DFT results

Task: estimate the DFT-PBEsol result for titanium dioxide (P6222, No. 180).
Answer: low-frequency dielectric constant 8.1
In the lab, TiO2 (phase not stated) shows a static permittivity of 85 (at 10 GHz).